Computed values

the aqueous cleavage of the Y-O bond of Y(OH)2(H2O)-OY(OH)2(H2O) (a cluster model of Y2O3) by HCl, 3 further explicit waters, etchant at 1 mol/L, its parts already together, a path on which the metal first binds the new group
functional: B3LYP-D4/C-PCM
remark: this method missed its lab check; the metal has fewer neighbors than in many solids, so may react far more easily than its film; the metal may hold too few waters; ωB97M-V's barriers on metals are below measured ones; forms with a further bridge, which can be much lower, were left out
Gibbs energy rise at 25 °C (between the two points that set ωB97M-V's barrier): 44.4 kJ/mol

dissociation of adsorbed SiH3N(CH3)2 into adsorbed N(CH3)2 and SiH3 on the Ni/Si-terminated NiSi(111) surface bearing 1.9 acetylacetonate (acac) per nm², 1.54 nm² cell, acac: acetylacetonate
functional: r2SCAN+rVV10//rev-vdW-DF2
remark: the same calculation in rev-vdW-DF2 missed its lab check on clean surfaces' barriers; an adsorbed state may be short-lived; no saddle, and the path may rise further
energy of the proposed path's top above the adsorbed reactant: 0.59 eV

Fe on B's site in free-standing monolayer h-BN
functional: HSE
remark: the spin is unsure; such sites, shapes and spins missed their lab check
net spin moment (charge +1): 2 μB

SiHCl3 on the bare AlN(10-10) surface, molecularly adsorbed at 1.08 per nm²
functional: r2SCAN+rVV10
remark: not checked against measurements; partly dissociated, with a bond stretched by over 18%; at best metastable, as a reacted form is lower in r2SCAN+rVV10
adsorption energy (negative if bound): -3.03 eV

transition state for conversion of PtF6 and CH3SH into Pt(CH3S)F5 and HF by homogeneous vapor-phase protonolysis, triplet channel, reaction step 2 of 2
functional: ωB97X-D3(BJ)
net spin population on the first reactant's atoms: 0.50

SiCl4 adsorbed on the F-precovered (14.5 nm⁻²), Si-terminated (112) surface of tetragonal WSi2, cell cross-section 1.24 nm^2
functional: rev-vdW-DF2
remark: the surface itself rearranges; the layer rearranges into a lower form than its reference; the layer has a lower arrangement that the search missed; may include a further rebuilding of the surface
net Bader charge on the adsorbate: 0.03 e
work function change on adsorption: -0.07 eV
highest harmonic wavenumber of the adsorbate: 596 cm-1

TaSi2 (tantalum disilicide) (P6_222), vacancy-assisted Re migration, on the Ta sublattice, in a pair with one Ta vacancy
functional: RPBE on r2SCAN geometries
remark: the same calculation in r2SCAN missed its lab check; an upper bound
activation energy of diffusion at a fixed vacancy concentration: 5.21 eV

zinc-blende gallium arsenide (F-43m), interstitial Rh, spin state with total moment 2 μB for defect charge +1 and 1 μB for defect charge 0
functional: HISS
remark: such values missed their lab check
vertical emission energy if radiative (electron capture at charge +1): 0.56 eV
vertical photoionization energy (electron release from charge 0): 0.94 eV
vertical emission energy if radiative (hole capture at charge 0): 0.78 eV
vertical photoionization energy (hole release from charge +1): 1.16 eV

solid Pb(C14H24P)2 (C14H24P has SMILES Cc1c(C(C)(C)C)[p-]c(C(C)(C)C)c1C), crystal of discrete molecules packed in P21/c, 4 f.u. in the primitive cell
functional: r2SCAN+rVV10//rev-vdW-DF2
remark: the same calculation in rev-vdW-DF2 missed its lab check on differences between like compounds
static sublimation energy (no vibrations): 158.4 kJ/mol
sublimation enthalpy at 298 K (estimated as the static energy minus 2RT): 153.5 kJ/mol

initially clean Mo(110) with 3.6 F atoms added per nm², recoil ejection of Mo from the surface, surface-normal outward recoil, Mo with 10 Mo-Mo / 1 Mo-F bonds to the surface, 1.43 Å below the topmost atom, lateral cell 0.84 nm², 0 K
functional: r2SCAN molecular dynamics
remark: not checked against measurements
outward kinetic energy left to the Mo once it has escaped (estimated after a recoil of 8.331 eV): 0.21 eV
outward kinetic energy left to the Mo once it has escaped (estimated after a recoil of 8.789 eV): 0.64 eV
outward kinetic energy left to the Mo once it has escaped (estimated after a recoil of 10.35 eV): 2.16 eV

tetragonal (P42/nmc) Hf0.5Zr0.5O2 with Y on 6.25% of the cation sites and H on 3.12% of the anion sites, stress-free, one quasi-random Hf15Zr15Y2O62H2 cell
functional: GGA-PBEsol
remark: the same calculation in r2SCAN+rVV10 missed its lab check; functionals disagree widely
mean static permittivity (at fixed strain): 55.3
lowest principal static permittivity (at fixed strain): 21.0
middle principal static permittivity (at fixed strain): 64.4
highest principal static permittivity (at fixed strain): 80.5

layered hexagonal GaN alloyed with Ca and Hf (16.7% and 16.7% of the cation sublattice, respectively), flat layers imposed, in-plane cell vectors of the wurtzite phase's (0001) plane scaled by 0% biaxial strain, one special quasi-random Ga32Ca8Hf8N48 cell
functional: LDA
remark: not checked against measurements
lattice constant a: 3.318 Å
lattice constant c: 4.929 Å

the reaction N2H4* → 2 NH2* on Ru(10-15) precovered with 1.8 PhEt per nm², 1.69 nm² cell, PhEt: ethylbenzene
functional: optB88-vdW//rev-vdW-DF2
remark: the same calculation in rev-vdW-DF2 missed its lab check on clean surfaces' barriers; any barrier to entering the layer is left out
energy of the transition state relative to the gas-phase reactant: -1.12 eV

O_i in the interfacial region of SiO2 on Si(111), 2.9 Å from interface 1 on the a-SiO2 side, q = 0: 1 O + 1 Si neighbours, q = -2: 2 Si neighbours
functional: TASK
remark: one site in one model; one charge is only metastable; includes a wider rearrangement of the stack; the same calculation in HSE06 missed its lab check
transition level above valence band of Si (0/-2): -0.64 eV
transition level above valence band of Si (-1/-2): -1.36 eV

fluorinated rutile GeO2(110), with 5.6 terminal F and 5.6 bridging F per nm², recoil ejection of GeF from the surface, single trajectory, E_recoil = 18.0 eV, GeF with its bridging ligands kicked collectively along the outward normal, 4 Ge–O + 1 Ge–F + 1 F–Ge bonds to the surface, Ge depth 1.96 Å below the top atom, cell area 1.07 nm², 0 K, leaving fragment = kicked atoms + ligands still attached − any lost
functional: r2SCAN molecular dynamics
force pulling the departing fragment back (at 101.33 fs): -0.54 eV/Å

amorphous 1:1:4 indium-gallium-zinc oxide, O atom (bonded to 1 Ga and 3 Zn at 1.84 to 2.48 Å), quenched structure 6, no defects
functional: LAK on r2SCAN geometries
remark: such values missed their lab check; a learned potential made the glass; the sign means little, as η is near 1
quadrupole coupling C_Q of ¹⁷O: 3.12 MHz